CIn$_4$ [I4/mmm, No. 139]
functional: r²SCAN
enthalpy of formation: 0.27 eV per atom

CdGa$_2$O$_2$ [P2$_1$/c, No. 14]
functional: r²SCAN
enthalpy of formation: -1.39 eV per atom

Ni3P2 [Cmcm], no spin
functional: r2SCAN+rVV10
enthalpy of formation: -0.42 eV per atom

Cu$_4$Li$_2$Na$_4$SiTe$_7$ [C222$_1$, No. 20]
functional: HSEsol
enthalpy of formation: -0.61 eV per atom

O$_6$TiZr$_2$ [P$\bar{6}$2m, No. 189]
functional: r²SCAN
enthalpy of formation: -3.39 eV per atom

C$_2$Sc$_5$ [C2/m, No. 12]
functional: r²SCAN
enthalpy of formation: -0.48 eV per atom

AlCu$_2$FeO$_4$ [R$\bar{3}$m, No. 166]
functional: r2SCAN+U
enthalpy of formation: -1.81 eV per atom

Na9Fe4Mo5O24(PO4) [R3m]
functional: r2SCAN+U
enthalpy of formation: -2.03 eV per atom

TiC8 [P6/mmm]
functional: r²SCAN
enthalpy of formation: 0.12 eV per atom

BaCu$_3$Ga$_5$ [P2$_1$/m, No. 11]
functional: r²SCAN
enthalpy of formation: -0.30 eV per atom

ordered MoFeGe$_{0.5}$Si$_{0.5}$ [Pmc2$_1$, No. 26]
functional: r²SCAN
enthalpy of formation: -0.16 eV per atom

InLaNiO$_6$Ru [Pc, No. 7]
functional: r2SCAN+U
enthalpy of formation: -2.04 eV per atom

BiLaSiV$_3$ [Amm2, No. 38]
functional: r²SCAN
enthalpy of formation: -0.61 eV per atom

CaRu$_2$Se$_5$ [Pca2$_1$, No. 29]
functional: r²SCAN
enthalpy of formation: -0.85 eV per atom

BiO$_5$RhZn$_2$ [Cm, No. 8]
functional: r2SCAN+rVV10
enthalpy of formation: -1.33 eV per atom

NiO$_5$V$_2$ [P$\bar{1}$, No. 2]
functional: r2SCAN+U
enthalpy of formation: -2.17 eV per atom

MnO$_5$RhSe [P2$_1$2$_1$2$_1$, No. 19]
functional: r2SCAN+U+rVV10
enthalpy of formation: -1.26 eV per atom

Al$_2$CO$_5$ [P$\bar{1}$, No. 2]
functional: r2SCAN+rVV10
enthalpy of formation: -2.59 eV per atom

CoAlB4 [Cmmm]
functional: r²SCAN
enthalpy of formation: 0.04 eV per atom

AgFeMnO$_4$ [P2/m, No. 10]
functional: r2SCAN+U
enthalpy of formation: -1.41 eV per atom

β-AuSe [C2/m, No. 12]
functional: optB86b-vdW
enthalpy of formation: -0.03 eV per atom
lab value: formation enthalpy -9.008 kJ/mol

GaScZn$_2$ [Cm, No. 8]
functional: r²SCAN
enthalpy of formation: -0.45 eV per atom

bixbyite Ga$_2$O$_3$, NM calculation
functional: r²SCAN
enthalpy of formation: -2.05 eV per atom
lab value: Ga2O3 (C2/m): formation enthalpy -1080 kJ/mol (298 K)

Mn$_2$SbSn [Pnma, No. 62]
functional: r²SCAN
enthalpy of formation: -0.13 eV per atom